## ferroelectric o-phase (Pca21) HfO2 (001) layer between two grounded W (110) contacts, 8 cation planes thick, bcc W strained to fit the film, abrupt single-domain model, polarization counted from cubic fluorite, with 1/2 O removed for each outermost cation at its top interface, polarized toward the top interface, at the interface that the polarization points toward
r²SCAN+rVV10 results
remark: not checked against measurements; the film reconstructed here
interfacial separation (outermost film cations to first electrode plane): 2.46 angstrom
buckling of the interfacial electrode plane: 0.31 angstrom
Q_Bader/A of the electrode's nearer half: -2.67 e/nm²
Bader atomic charge averaged over the film's outermost O atoms: -1.28 e
maximum height of the film's O atoms above its outermost cation plane: 0.72 angstrom

## ferroelectric o-phase (Pca21) Hf0.5Zr0.5O2 (111) layer between two grounded Ru (0001) contacts, 6 cation planes thick, ordered alloy, hcp Ru strained to fit the film, abrupt single-domain model, polarization counted from cubic fluorite, with Zn in place of all the outermost cations and 1 O removed for each outermost cation at its top interface, polarized toward the top interface, at the interface that the polarization points toward
r²SCAN+rVV10 results
remark: not checked against measurements; the film reconstructed here
interfacial separation (outermost film cations to first electrode plane): 2.23 angstrom
buckling of the interfacial electrode plane: 0.14 angstrom
Q_Bader/A of the electrode's nearer half: 0.77 e/nm²

## a shorted capacitor of wurtzite AlN (0001) between Pt(111) electrodes, 8 cation planes thick, fcc Pt strained to fit the film, abrupt single-domain model, with 1 N removed and 1 O added for each outermost cation at its top interface, polarized toward the top interface, at the interface that the polarization points away from
r²SCAN+rVV10 results
remark: not checked against measurements; an electrode reconstructed
interfacial separation (outermost film cations to first electrode plane): 2.62 angstrom
buckling of the interfacial electrode plane: 0.35 angstrom
Q_Bader/A of the electrode's nearer half: 1.04 e/nm²
Bader atomic charge averaged over the film's outermost N atoms: -1.97 e
maximum height of the film's N atoms above its outermost cation plane: 0.49 angstrom

## slab of Pca2_1 Hf0.5Zr0.5O2(001) in contact on both sides with the (001) surface of short-circuited nickel electrodes, 6 cation planes thick, ordered alloy, fcc Ni strained to the oxide's in-plane lattice, abrupt single-domain model, P relative to fluorite (cubic), interface that P is directed away from
r²SCAN+rVV10 results
remark: not checked against measurements
interfacial separation (outermost film cations to first electrode plane): 2.77 angstrom
buckling of the interfacial electrode plane: 0.36 angstrom
Q_Bader/A of the electrode's nearer half: 2.25 e/nm²
mean magnetic moment in the electrode's first plane: 0.79 μB
Bader atomic charge averaged over the film's outermost O atoms: -1.22 e
maximum height of the film's O atoms above its outermost cation plane: 1.28 angstrom

## a shorted capacitor of polar (Pca21) Hf0.5Zr0.5O2 (111) between Ir(111) electrodes, 6 cation planes thick, ordered alloy, fcc Ir strained to fit the film, abrupt single-domain model, polarization counted from cubic fluorite, with 1/2 O added for each outermost cation at its top interface, polarized toward the top interface, at the interface that the polarization points away from
r²SCAN+rVV10 results
remark: not checked against measurements
interfacial separation (outermost film cations to first electrode plane): 2.96 angstrom
buckling of the interfacial electrode plane: 0.15 angstrom
Q_Bader/A of the electrode's nearer half: 0.80 e/nm²
Bader atomic charge averaged over the film's outermost O atoms: -1.21 e
maximum height of the film's O atoms above its outermost cation plane: 1.03 angstrom

## a shorted capacitor of polar (Pca21) HfO2 (001) between Mo(110) electrodes, 8 cation planes thick, bcc Mo strained to fit the film, abrupt single-domain model, polarization counted from cubic fluorite, with 1/2 O removed for each outermost cation at its top interface, polarized toward the top interface, at the interface that the polarization points away from
r²SCAN+rVV10 results
remark: not checked against measurements
interfacial separation (outermost film cations to first electrode plane): 2.76 angstrom
buckling of the interfacial electrode plane: 0.30 angstrom
Q_Bader/A of the electrode's nearer half: 2.91 e/nm²
Bader atomic charge averaged over the film's outermost O atoms: -1.25 e
maximum height of the film's O atoms above its outermost cation plane: 1.46 angstrom

## a shorted capacitor of polar (Pca21) Hf0.5Zr0.5O2 (001) between O-ended IrO2(100) electrodes, 8 cation planes thick, ordered alloy, rutile IrO2 strained to fit the film, abrupt single-domain model, polarization counted from cubic fluorite, with 1 O removed for each outermost cation at its top interface, polarized toward the top interface, at the interface that the polarization points toward
r²SCAN+rVV10 results
remark: not checked against measurements; some inner layers became tetragonal or distorted; an electrode reconstructed; the film reconstructed here
interfacial separation (outermost film cations to first electrode plane): 1.04 angstrom
buckling of the interfacial electrode plane: 0.52 angstrom
Q_Bader/A of the electrode's nearer half: -8.99 e/nm²

## MFM capacitor at 0 V (ferroelectric: tetragonal P4mm PbTiO3 (001), both electrodes: Cu (001)), 16 cation planes thick, ending in TiO2 below and PbO above, fcc Cu strained to fit the film, abrupt single-domain model, polarized toward the top interface, reached by spontaneous reversal from the opposite polarity, at the interface that the polarization points toward
r²SCAN+rVV10 results
remark: not checked against measurements; the electrode is strained by up to 8.7%; the film reconstructed here
interfacial separation (outermost film cations to first electrode plane): 2.47 angstrom
buckling of the interfacial electrode plane: 0.20 angstrom
Q_Bader/A of the electrode's nearer half: -0.78 e/nm²
Bader atomic charge averaged over the film's outermost O atoms: -1.18 e
maximum height of the film's O atoms above its outermost cation plane: -0.36 angstrom

## (0001)-oriented wurtzite ZnO between shorted (110)-oriented tungsten electrodes, 8 cation planes thick, bcc W strained to fit the film, single domain, at the interface that the polarization points away from
r²SCAN+rVV10 results
remark: not checked against measurements; an interface reacted
interfacial separation (outermost film cations to first electrode plane): 2.47 angstrom
buckling of the interfacial electrode plane: 0.26 angstrom
Q_Bader/A of the electrode's nearer half: 7.24 e/nm²
Bader atomic charge averaged over the film's outermost O atoms: -1.18 e
maximum height of the film's O atoms above its outermost cation plane: 1.37 angstrom

## a shorted capacitor of tetragonal (P4mm) BaTiO3 (001) on SrO-ended SrRuO3(001) and under Ir(001), 17 cation planes thick, ending in TiO2, cubic perovskite SrRuO3 and fcc Ir strained to fit the film, abrupt single-domain model, polarized away from the top interface, reached by spontaneous reversal from the opposite polarity, at the interface that the polarization points away from
r²SCAN+rVV10 results
remark: not checked against measurements
interfacial separation (outermost film cations to first electrode plane): 2.08 angstrom
buckling of the interfacial electrode plane: 0.01 angstrom
Q_Bader/A of the electrode's nearer half: 0.90 e/nm²
Bader atomic charge averaged over the film's outermost O atoms: -1.14 e
maximum height of the film's O atoms above its outermost cation plane: 0.04 angstrom